- orthorhombic hafnium cobalt germanide HfCoGe (Pnma, orthorhombic): r2SCAN shear modulus 78 GPa, Young's modulus (Y) 202 GPa
- monoclinic intermetallic Ta3Ir4Ga (C2/m, monoclinic): LDA shear modulus 100 GPa, Young's modulus (Y) 271 GPa
- tetragonal LiIn2SbTe2 (I-4m2, tetragonal): r²SCAN+rVV10 shear modulus 15 GPa, Young's modulus (Y) 38 GPa
- monoclinic bismuth oxide Bi2O3 (C2/m, monoclinic): r²SCAN+D4 shear modulus 26 GPa, Young's modulus (Y) 69 GPa; vs measured: Bi2O3 (β (tetragonal)): Young's modulus = 90 GPa (490 nm film on fused quartz, (021) oriented, nanoindentation)
- triclinic GdY6HfSi8O28 (P1, triclinic): r2SCAN shear modulus 62 GPa, Young's modulus (Y) 157 GPa
- tetragonal intermetallic Au2Al3Pb (P4/nmm, tetragonal): r2SCAN shear modulus 25 GPa, Young's modulus (Y) 69 GPa
- orthorhombic intermetallic Y12Co5Al (Immm, orthorhombic): r2SCAN shear modulus 31 GPa, Young's modulus (Y) 79 GPa
- tetragonal Al2SbP (I-42d, tetragonal): r2SCAN shear modulus 41 GPa, Young's modulus (Y) 103 GPa
- monoclinic lithium lutetium bismuth telluride Li2LuBiTe4 (P2/m, monoclinic): r²SCAN+rVV10 shear modulus 22 GPa, Young's modulus (Y) 55 GPa
- BeSnAs2 (Pna21): r2SCAN shear modulus 46 GPa, Young's modulus (Y) 113 GPa
- MgTi36InSi16N18 (Amm2): r2SCAN shear modulus 122 GPa, Young's modulus (Y) 301 GPa
- orthorhombic BaCeO3 (Pnma, orthorhombic): r2SCAN shear modulus 51 GPa, Young's modulus (Y) 134 GPa
- monoclinic KLiSi10O21 (P2/c, monoclinic): r2SCAN shear modulus 33 GPa, Young's modulus (Y) 79 GPa
- NbSn3 (P42/mnm): PBEsol shear modulus 40 GPa, Young's modulus (Y) 103 GPa
- triclinic Sb11S18 (P1, triclinic): r²SCAN+rVV10 shear modulus 11 GPa, Young's modulus (Y) 28 GPa
- orthorhombic calcium scandium oxide Ca7Sc2O10 (Cmcm, orthorhombic): r2SCAN shear modulus 70 GPa, Young's modulus (Y) 177 GPa